An O atom (bonded to 1 In, 1 Ga and 1 Zn; 2.84 Å from the defect) at interstitial H (charge -1; as H on metal; nearest metals Zn at 1.7 Å, Zn at 1.9 Å, In at 2.2 Å, Ga at 2.7 Å and Ga at 3.1 Å) in a-InGaZnO₄ (cooling rate 3 K/ps) was studied in HSE06 on r2SCAN geometries (remark: such values missed their lab check; a learned potential made the glass; usually not the lowest form at this charge; includes a lasting rearrangement of the glass), where its quadrupole coupling C_Q of ¹⁷O equals 4.89 MHz.

Within PBE0-D3(BJ)//ωB97X-D3(BJ), the dissociative (e,2e) reaction of gas-phase SiCl₃(NCO) leading to neutral SiCl₂(NCO) and the Cl⁺ ion (remark: not checked against measurements) is found to have a thermochemical threshold energy at 0 K of 17.60 eV.

Within HSE06-D3(BJ)//r2SCAN+rVV10, the reaction In* + TiF4(g) → [1 Ti in In's place, with 1 F adsorbed]* + InF3(g) at a top In atom (originally bonded to 5 O) on pristine bixbyite In₂O₃(111) surface (1.78 nm² supercell) (remark: not checked against measurements) is found to have a reaction energy of the conversion of 1.45 eV.

Within transition-state theory on HSE06-D3(BJ)//r2SCAN+rVV10, the reaction In (second layer) + Ge (top layer) → In (top layer) + Ge (second layer) (direct exchange between the top two layers; the two bonded atoms swap places directly, with no adatom or vacancy to help) on clean Si(001)-(2×1) surface with Ge as the topmost atomic layer (2.36 nm² supercell) (remark: not checked against measurements) is found to have a log10 of the rate constant of crossing the barrier in s⁻¹ (400 °C) of 6.8, a log10 of the rate constant of crossing the barrier in s⁻¹ (600 °C) of 8.2, a log10 of the rate constant of crossing the barrier in s⁻¹ (800 °C) of 9.1 and a log10 of the rate constant of crossing the barrier in s⁻¹ (1000 °C) of 9.7.

An N atom (bonded to 2 C and Mo; 1.8 Å above the adsorbate-free surface's top heavy atom) of intact adsorbed Mo(NMe2)4 on amorphous Si3N4 with 4.3 NH2 and 4.3 NH per nm² (coverage 0.86 per nm²) was studied in PBEsol ΔSCF on r2SCAN+rVV10 geometries (remark: not checked against measurements; one small patch, and a learned potential made the glass; the surface is metastable, as it has a lower form; partly dissociated, with a bond stretched by over 18%; a bond of the surface opens), where its core-level N 1s binding-energy shift (relative to N bonded to 2 C and Mo in gaseous Mo(NMe2)4) equals -0.51 eV.

An O atom (bonded to 1 In, 1 Ga and 2 Zn; 3.40 Å from the defect) at an O vacancy (charge +2; the missing O was bonded to 3 In and 1 Ga; nearest metals In at 2.3 Å, In at 2.3 Å, Ga at 2.5 Å, In at 2.6 Å and In at 3.4 Å) in amorphous In-Ga-Zn oxide (In:Ga:Zn = 5:1:3) was studied in HSE06 on r2SCAN geometries (remark: such values missed their lab check; a learned potential made the glass), where its quadrupole coupling C_Q of ¹⁷O equals 3.74 MHz.

Hf₀.₅Zr₀.₅O₂ in the antipolar Pbca phase with V substituting on 12.5% of cation sites and cation vacancies on 3.12% of cation sites compensating the charge (zero stress, one Zr₁₄Hf₁₃V₄O₆₄ special quasirandom structure (SQS)) was studied in HSE06 on r2SCAN+rVV10 geometries (remark: not checked against measurements), where its highest filled level relative to the polar Pca21 phase's (aligned at the anions) equals -0.08 eV and its lowest empty level relative to the polar Pca21 phase's (aligned at the anions) equals -0.22 eV.

Sb on Mo's site in Mo (Im-3m) was studied in r2SCAN meta-GGA, where its relaxation volume (216-site supercell) equals 3.9 Å³, its distance from the defect atom to the nearest Mo atom equals 2.80 Å and its Bader charge of the Sb defect atom equals -0.50 e.

a single Ru adatom on Cu(100) with Mn in a quarter of its top layer was studied in DFT (PBEsol) (remark: functionals disagree on its spin; the added element's arrangement is assumed), where its energy change on exchange with a surface atom equals -0.923 eV.

the product complex (PC) for IrCl₃ + HI → IrCl₂I + HCl (protolysis, gas phase) (multiplicity = 3) was studied in ωB97X-D3(BJ), where its entropy at 298 K and 1 bar relative to the separated reactants equals -138.2 J/(mol K), its total Hirshfeld charge on the first reactant's atoms equals -0.19 e and its net spin population on the first reactant's atoms equals 1.66.

Within r2SCAN meta-GGA, a C interstitial in Ni₃Si (Pm3̄m, No. 221) (C at its preferred site, with 6 Ni in its coordination shell) (remark: rough, from a coarse k-mesh) is found to have a relaxation volume of 9.8 Å³.

the gas-phase reaction B(NH2)3 → B(NH2)2 + NH2 was studied in a collision-limit estimate on ωB97M(2)//PBE0-D3(BJ) (remark: not checked against measurements), where its log10 of an upper bound on the high-pressure rate constant in s⁻¹ (200 °C) equals -40.0, its log10 of an upper bound on the high-pressure rate constant in s⁻¹ (300 °C) equals -29.9 and its log10 of an upper bound on the high-pressure rate constant in s⁻¹ (400 °C) equals -22.8.

Within LC-ωPBE-D3(BJ)/SMD//B3LYP-D4, the cleavage by aqueous HF of the Hf–N bond in a Hf(OH)₃-NHHf(OH)₃ cluster modeling the oxidized surface of hafnium nitride (3 additional explicit water molecules, 1 M etchant, pathway in which the metal first binds the incoming group) (remark: this method missed its lab check; no saddle was found, so a constrained structure stands in for it; includes the metal's uptake of water; the metal may hold too few waters; forms with a further bridge, which can be much lower, were left out) is found to have a Gibbs energy of the second transition state relative to the separated reactants (Hf-N breaks, 25 °C) of -146.2 kJ/mol.

The ligand transfer F* + SOCl2 → Cl* + SOFCl, which hands Cl to a top Hf atom (originally bonded to 5 F and 3 O) on fluorinated monoclinic HfO₂(1̄11) surface at a F coverage of 18.3 nm⁻² (1.31 nm² supercell) was studied in rev-vdW-DF2//r2SCAN+rVV10 (remark: not checked against measurements; other bonds change too; the starting site has a lower form; the surface is metastable, as it has a lower form), where its reaction energy (from the separated reactants to the separated products) equals 0.44 eV, its reaction energy (from the separated reactants to the adsorbed products, before desorption) equals 0.22 eV and its desorption energy of the gaseous product equals 0.22 eV.

Within RPBE//rev-vdW-DF2, Al(CH₃)₂ClF(ads) → Al(CH₃)ClF(ads) + CH₃(ads) on γ-TiAl(110) with Al termination (remark: this method puts whole depositions too far uphill) is found to have a reaction energy (each species adsorbed separately) of 0.11 eV.

The added Zr atom (originally bonded to 6 F) carrying 2 NH3 on β-ZrF₄(100) + 1 ZrF₄ unit (1.54 nm² supercell) was studied in r2SCAN+rVV10, where its Bader charge of the Zr atom equals 2.82 e, its total Bader charge of the ligands equals 0.27 e, its outward displacement of the Zr atom equals -0.01 Å, its length of the Zr atom's shortest bond to the surface equals 2.01 Å and its number of the Zr atom's remaining bonds to the surface equals 4.